Calculated properties

* LiRuSi (space group No. 129): r²SCAN net spin moment 0.00 μB per atom
* PbBiInSe3 (space group P3m1): r²SCAN net spin moment 0.00 μB per atom
* CsTa₃Te₃ (space group No. 11): DFT-LDA net spin moment 0.00 μB per atom
* Li₂Zn₂In₃P₅ (space group No. 119): r2SCAN+rVV10 net spin moment 0.00 μB per atom
* ThRu (space group No. 63): rev-vdW-DF2 net spin moment 0.00 μB per atom
* Li₂AuTe₂ (space group No. 164): r2SCAN+rVV10 (remark: the magnetic order is undecided) net spin moment 0.15 μB per atom
* Ba₂MgIn₂As₄ (space group No. 21): HSE net spin moment 0.00 μB per atom
* double perovskite Cs₂KBiF₆: HSE net spin moment 0.00 μB per atom
* Ca3PN (space group Pnma): HSE net spin moment 0.00 μB per atom
* cuprite dicopper oxide: optB86b-vdW net spin moment 0.00 μB per atom
* Zr₃Re₄Os₅ (space group No. 156): r²SCAN net spin moment 0.00 μB per atom
* Nb₂GeB₂ (space group No. 166): r²SCAN net spin moment 0.00 μB per atom